First-principles data

With scalar-relativistic CCSD(T), we obtain for the S–La pair (neutral atoms, isolated) (lowest state found, referenced to the free atoms) (remark: not checked against measurements) a pair potential V(r) at r = 0.9 Å of 240.6 eV, a pair potential V(r) at r = 1 Å of 164.0 eV, a pair potential V(r) at r = 1.1 Å of 111.8 eV, a pair potential V(r) at r = 1.2 Å of 74.69 eV, a pair potential V(r) at r = 1.3 Å of 49.11 eV and a pair potential V(r) at r = 1.4 Å of 31.41 eV.
Calculations on an O atom (bonded to 2 In and 2 Zn; to 2 In and 1 Zn without the defect; 3.18 Å from the defect) at interstitial H (charge +1; as a hydroxyl; nearest metals Zn at 2.3 Å, Zn at 2.3 Å, Zn at 2.5 Å, In at 2.6 Å and Ga at 2.9 Å) in amorphous InGaZnO4 with r2SCAN (remark: not checked against measurements; a learned potential made the glass; without the cell's charged background, about 0.2 eV higher per unit of positive charge; with the core hole its sign may differ) yield an initial-state ΔBE(O 1s) vs. the O mean in the defect-free film of -0.22 eV and an initial-state O 1s core-level shift (CLS) from the same atom's binding energy in the pristine structure of 0.11 eV.
With ωB97X-D3(BJ), we obtain for the gas-phase oxidative addition of HCl to IrCl(CO)2 to form IrHCl2(CO)2 a distance in the product between the formerly bonded Cl and H atoms of 2.96 Å, a MBO of the broken Cl–H bond in the product of 0.03, an Ir–Cl internuclear separation for the product's new bond of 2.30 Å, a Mayer bond order of the new Ir-Cl bond in the product of 0.80, an Ir–H internuclear separation for the product's new bond of 1.53 Å and a Mayer bond order of the new Ir-H bond in the product of 0.92.
With r2SCAN+rVV10, we obtain for an N atom (in C9H17N2Zr; bonded to 2 C and Zr, and to Mo of the surface) of reacted ZrCp(NMe2)3 (split into C9H17N2Zr (on Mo and O) and C2H6N (on Mo)) on Mo(110)-(2×1) with 0.5 ML of O in threefold hollow sites (coverage 0.89 × 10¹⁴ cm⁻²) (remark: other products may be lower) a bond distance R(N–C) of 1.48 Å, a bond distance R(N–Zr) of 2.23 Å, an adsorbate–substrate bond distance d(N–Mo) of 2.45 Å and a z − z(top heavy atom of the adsorbate-free surface) of 1.5 Å.
With PBEsol + Boltzmann transport with a constant mean free path, we obtain for Pb3Ca in #221 (r²SCAN geometry) (remark: not checked against measurements; the lattice has imaginary phonons at 295 K in one or more functionals) a transverse orbital magnetoresistance Δρ/ρ at Bλ = 100 T nm (averaged over three axes) of 6.9 %, a transverse orbital magnetoresistance Δρ/ρ at Bλ = 1000 T nm (averaged over three axes) of 140 %, a longitudinal orbital magnetoresistance Δρ/ρ at Bℓ = 100 T nm, averaged over three axes of 2.4 % and a longitudinal orbital magnetoresistance Δρ/ρ at Bℓ = 1000 T nm, averaged over three axes of 21 %.
Calculations on the Ne–Ni pair (neutral atoms, isolated) (lowest state found, referenced to the free atoms) with scalar-relativistic MP2 (remark: not checked against measurements) yield a pair potential V(r) at r = 0.45 Å of 745.7 eV, a pair potential V(r) at r = 0.5 Å of 536.8 eV, a pair potential V(r) at r = 0.6 Å of 297.6 eV, a pair potential V(r) at r = 0.7 Å of 177.0 eV, a pair potential V(r) at r = 0.8 Å of 109.4 eV and a pair potential V(r) at r = 0.9 Å of 67.47 eV.
Calculations on an O atom (neighbours Zn at 1.96 Å (which has 4 O), In at 2.12 Å (4 O), In at 2.19 Å (6 O), In at 2.56 Å (6 O); 2.78 Å from the defect) at an O vacancy holding one H (charge +1; as H on metal; the missing O was bonded to 3 In; nearest metals In at 1.8 Å, In at 2.1 Å, In at 3.5 Å, In at 3.6 Å and In at 3.6 Å) in amorphous In-Zn oxide (In:Zn = 2:1) with r2SCAN (remark: such values missed their lab check; a learned potential made the glass; includes a lasting rearrangement of the glass) yield a nuclear quadrupole coupling constant C_Q of ¹⁷O of -2.90 MHz and an asymmetry parameter of the nuclear quadrupole interaction of 0.21.
Calculations on a free-standing (011) film of 12 cation layers cut from non-polar orthorhombic (Pbcn) ZrO2 (indexed on a 5.0 × 5.6 × 5.2 Å cell, bare) with r2SCAN+rVV10 (remark: not checked against measurements; the Pbcn crystal isn't quite a minimum; the film left that phase as it relaxed, and what it became depends on the search) yield an excess normal force per unit width per face along the 5.03 Å cell edge (positive in tension) of -7.19 N/m, a surface excess stress per side of the slab, at right angles to the 5.03 Å cell axis (negative if compressive) of -1.32 N/m and a magnitude of the excess shear stress per face along the 5.03 Å cell edge of 0.01 N/m.
With LDA on r2SCAN+rVV10 geometries, we obtain for tetragonal (P4mm) KNbO3(001) sandwiched between short-circuited Al(001) electrodes (16 cation planes thick, ending in NbO2 below and KO above, fcc Al strained to fit the film, abrupt single-domain model) (remark: not checked against measurements; an electrode reconstructed) an up-polarity energy with respect to down polarity of 0.06 J/m².
Calculations on the gas-phase electron-impact dissociative ionization ClO3 + e⁻ → O⁺ + ClO2 + 2e⁻ with ωB97M-V//ωB97X-D3(BJ) (remark: not checked against measurements) yield a thermochemical reaction threshold ΔE(0 K) of 15.30 eV.
Calculations on a tungsten dopant on a tantalum site in orthorhombic Ta3N5 (occupying 8f with 6 N neighbours at an average 2.09 Å) with DD-RSH-CAM yield a most positive stable charge of 1 e and a lowest stable charge state of 0.00 e.
With r2SCAN+rVV10//rev-vdW-DF2, we obtain for Rh(CH3NC(CH2)NCH3) adsorbed on Si-terminated MnP-type RhSi(011) (axes b < a < c) (remark: the same calculation in rev-vdW-DF2 missed its lab check) a formation energy referenced to solid Rh and gas-phase CH4, NH3 and H2 of 3.97 eV.
With RPBE//rev-vdW-DF2, we obtain for the reaction RuCp2* → Ru(Cp)* + (Cp)* on Ru(0001) precovered with 3.8 NH per nm² (1.59 nm² cell) (remark: the saddle is mainly another motion than the bond's breaking; the reactant is unbound in this method, so this means little) an E_a from the adsorbed reactant of 2.47 eV.
With r2SCAN on HSE06 geometries, we obtain for the copper interstitial in zincblende SiGe (an ordered alloy, charge 0, spin 1/2, about Td symmetry, nucleus: Si with 4 Ge at 2.40 Å, 7.21 Å from the atom with the most spin, mean of 4 alike) (remark: probably depends on the cell's size; rough, as it's sensitive to the k-mesh; the isotropic part lacks core polarization) a ²⁹Si isotropic hyperfine coupling constant of -9.11 MHz and a ²⁹Si dipolar hyperfine coupling T (A∥ = a_iso + 2T) of -0.10 MHz.
With HISS, we obtain for near-interfacial V_O in an amorphous HfO2/InGaZn4O7 bilayer, both layers amorphous (0.6 Å into the amorphous InGaZn4O7 from interface 1, total charge 0, reaction: the O vacancy + H2 → 2 H on its cations) (remark: one path at one site in one model; the H2 is bound to the site; the reactants have a lower arrangement; not checked against measurements) an E_IS − E(site⁰) − E(H2, gas) of 1.20 eV.
With RPBE, we obtain for D022-Ga3Ti (remark: not checked against measurements) a square of the intraband plasma energy along the a axis of 21.4 eV² and a square of the intraband plasma energy along the c axis of 17.1 eV².
Calculations on the oxygen-vacancy pair (O_N–Va_Al) in AlN (charge 0, spin 1, about Cs symmetry, nucleus: Al with 4 N at 1.88 to 1.89 Å, 1.88 Å from the atom with the most spin, mean of 2 alike) with DD-PBE0 on HSE06 geometries yield a ²⁷Al quadrupolar coupling constant of 3.13 MHz and a ∫(ρ↑ − ρ↓) dV over the atom's Voronoi cell of 0.004 electrons.
Calculations on *C2H4 → *CH2CH + *H on the Co/Si-terminated CoSi(100) facet with rev-vdW-DF2 (remark: not checked against measurements) yield a reaction energy with each species adsorbed separately of 0.14 eV.
With HSE06 on r2SCAN geometries, we obtain for an O atom (bonded to 1 In, 1 Ga and 1 Zn; 3.56 Å from the defect) at interstitial H (charge +1; as a hydroxyl; nearest metals In at 2.6 Å, In at 2.7 Å, In at 2.7 Å, Zn at 2.9 Å and Ga at 3.0 Å) in a-InGaZnO (In:Ga:Zn = 3:1:2) (remark: such values missed their lab check; a learned potential made the glass; the structure isn't a minimum in HSE06) a nuclear quadrupole coupling constant C_Q of ¹⁷O of 4.14 MHz.
With HSE06-D3//r2SCAN+rVV10, we obtain for Zr(NMe2)4 adsorbed on fluorinated wurtzite ZnO(10-10), with 11.9 F per nm² (adsorbed without dissociation, 0.50/nm²) (remark: not checked against measurements; the surface is metastable, as it has a lower form; a bond of the surface opens) an electronic adsorption energy ΔE_ads, exothermic negative of -2.79 eV.
Calculations on the initial uptake of tricarbonyl(trimethylenemethane)ruthenium after the inhibitor trichloro(propyl)silane (100 Pa; a layer with a one-molecule gap in each cell wherever it stays) on bare TiN(100) versus amorphous Si3N4 with 4.3 NH2 and 4.3 NH per nm² (precursor at 10 Pa) with transition-state theory on optB88-vdW//r2SCAN+rVV10 (no better than guessing on published processes) (remark: r2SCAN+rVV10 missed its lab check on sticking probabilities; first steps on ideal surfaces, not a film's selectivity; one patch of a glass that a learned potential made; the limits are for a further step that takes 1 s or no time; the slab has a lower form; this approach missed its lab check on selectivity; uptake on Si3N4 is rough; uptake on TiN(100) is rough) yield a lower bound on log10 of the TiN(100):Si3N4 uptake-rate ratio at 150 °C of 9.2, a lower bound on log10 of the TiN(100):Si3N4 uptake-rate ratio at 250 °C of 4.9, a lower bound on log10 of the TiN(100):Si3N4 uptake-rate ratio at 350 °C of 2.0, an upper limit of log10 of the uptake rate on TiN(100) over that on Si3N4 at 150 °C of 20.3, an upper limit of log10 of the uptake rate on TiN(100) over that on Si3N4 at 250 °C of 13.9 and an upper limit of log10 of the uptake rate on TiN(100) over that on Si3N4 at 350 °C of 11.3.
With LAK on r2SCAN geometries, we obtain for an O atom (bonded to 1 Ga and 2 Zn; to 1 In, 1 Ga and 1 Zn without the defect; 1.48 Å from the defect) at interstitial H (charge -1; as a hydroxyl; nearest metals Zn at 2.4 Å, Zn at 2.6 Å, Ga at 2.7 Å, In at 2.8 Å and In at 2.8 Å) in amorphous In-Ga-Zn oxide (In:Ga:Zn = 4:2:3) (remark: such values missed their lab check; a learned potential made the glass; metals trap two of the electrons, and in HSE06 such forms are almost never as stable as charge +1) a nuclear quadrupole coupling constant C_Q of ¹⁷O of 3.65 MHz.
Calculations on pseudomorphic W on Al(111) with r2SCAN+rVV10 yield a lesser of the two principal misfit strains, relative to the layer's own bcc (110) (positive if stretched) of -10.8 %, a most tensile principal misfit strain, measured from its own bcc (110) (compression negative) of 9.3 % and a misfit strain ε_m, fcc (111) reference at equal volume per atom (tensile positive) of 0.2 %.
With rev-vdW-DF2, we obtain for splitting of chemisorbed CH2CCHCCH2 into adsorbed CH2CCHCCH and a hydrogen adatom on Al-terminated θ-CuAl2(001) (remark: this method missed its lab check) an E_a from the adsorbed reactant of 1.12 eV.
Calculations on Co(PF3)2 adsorbed on Co(0001) with rev-vdW-DF2 (remark: this method missed its lab check; a bond is so stretched that an adsorbate may be little more than its pieces; a ligand is bound by another atom than usual) yield a formation energy referenced to solid Co and gas-phase HF, PH3 and H2 of -4.56 eV.
With r2SCAN+rVV10, we obtain for H2 adsorbed on W(110), with half a layer of O in threefold hollows (2×1) (coverage 0.88 per nm², reacted: split into 2 × H (on W), 1 H-H bond opened) (remark: not checked against measurements; other products may be lower) an adsorption energy with surface reaction, referenced to the gas-phase molecule (exothermic negative) of -1.09 eV.
Calculations on the recoil ejection of CuCl from the surface of initially clean Cu(111) surface with Cl at a coverage of 1.5 × 10¹⁴ cm⁻² (kick along the outward normal to the group CuCl as a whole with ligands that it shared with its neighbours, which has 9 Cu-Cu and 2 Cl-Cu bonds to the surface and whose Cu lies 1.84 Å below the highest atom, 0.66 nm² cell at 0 K, one trajectory after a recoil of 4.85 eV) with r2SCAN molecular dynamics yield a spin magnetic moment within the atom-centered spheres of the CuCl at 16.97 fs into the trajectory of 0.00 Bohr magnetons, a spin magnetic moment within the atom-centered spheres of the CuCl at 35.24 fs into the trajectory of 0.00 Bohr magnetons, a spin magnetic moment within the atom-centered spheres of the CuCl at 57.7 fs into the trajectory of 0.00 Bohr magnetons, a spin magnetic moment within the atom-centered spheres of the CuCl at 81.33 fs into the trajectory of 0.00 Bohr magnetons, a spin magnetic moment within the atom-centered spheres of the CuCl at 110.09 fs into the trajectory of 0.00 Bohr magnetons and a spin magnetic moment within the atom-centered spheres of the CuCl at 150.28 fs into the trajectory of 0.00 Bohr magnetons.
With ωB97M(2)//PBE0-D3(BJ), we obtain for the gas-phase reaction TiCp(OMe)3 + H2O → TiCp(OH)(OMe)2 + MeOH (remark: not checked against measurements) a reaction enthalpy ΔH_r at T = 298 K of 11.8 kJ/mol.
Calculations on perovskite-type NaTaO3 (relaxed to zero stress, Pnma symmetry, referred to the pseudocubic cell with a ≤ b ≤ c) with PBEsol yield a lattice parameter along the a axis of 3.889 Å, a b of 3.889 Å, a c-axis lattice constant of 3.894 Å and a V/Z of 58.88 Å^3.
With B2GP-PLYP-D3(BJ)//ωB97X-D3(BJ), we obtain for the dissociative attachment process e + SiH2Br2 → H + SiHBr2⁻ in the gas phase (remark: not checked against measurements) a thermochemical reaction threshold ΔE(0 K) of 1.23 eV.
Calculations on a gallium-vacancy complex (Ga_Si–Va_Si) in Si (total spin moment of 1 μB in the 0 charge state and 2 μB in the -1 charge state) with DD-r2SCAN (remark: the spin is unsure; from an extrapolated curve; such barriers missed their lab check, and real ones can be far lower) yield a classical electron trapping barrier from configuration-coordinate potential energy curves, defect charge 0 before capture of 0.16 eV and a classical hole capture barrier at charge -1 from the configuration coordinate diagram of 0.69 eV.
With HSE06, we obtain for an N vacancy with added S near the interface of SiO2 on Si3N4 (1.1 Å into the amorphous SiO2 from interface 1) (remark: one site in one model; shallow levels aren't counted) a lowest-formation-energy charge state with the Fermi level at the valence band edge of amorphous Si3N4 of 1 e and a stable charge q with the Fermi energy at the amorphous Si3N4 conduction-band edge of -1 e.